Simulation summary

crystal, space group, method, cell volume per atom [Å3/atom]
BaYO(BO3), P21/c, HSE06, 14.4
hollandite-type BaRu6O12, -, r2SCAN, 12.2
Sr3BiO5, P21/c, r2SCAN, 17.2
monoclinic CuHgPCl, P21/c, r2SCAN+rVV10, 19.8